First-principles data

At the GAM level, orthorhombic Pb6Te3SeS2 in Pmmm (remark: doubtful: the cell and its end members may not have kept one structure) shows a mixing enthalpy with respect to Pmmm Pb2TeSe and Pmmm Pb2TeS of 7.27 meV atom⁻¹.